| Formula | System | Functional | Remark | Result |
|---|---|---|---|---|
| gas-phase dissociative ionization e⁻ + YCl2(NHtBu) → YCl(NHtBu) + Cl⁺ + 2 e⁻ | - | B2GP-PLYP-D3(BJ)//ωB97X-D3(BJ) | not checked against measurements | thermochemical threshold at 0 K 18.24 eV |
| amorphous In-Ga-Zn oxide (In:Ga:Zn = 10:1:1) | O atom (bonded to 3 In and 1 Zn; 3.98 Å from the defect) at an O vacancy (charge +2; the missing O was bonded to 4 In; nearest metals In at 2.1 Å, In at 2.2 Å, In at 2.5 Å, In at 2.7 Å and In at 3.0 Å) | r2SCAN meta-GGA | not checked against measurements; a learned potential made the glass; includes a lasting rearrangement of the glass; without the cell's charged background, about 0.2 eV higher per unit of positive charge; with the core hole its sign may differ | O 1s XPS binding energy shift (initial-state approximation) referenced to the mean of all O sites in the defect-free film 0.43 eV; change in the atom's initial-state O 1s binding energy on introducing the defect 0.08 eV |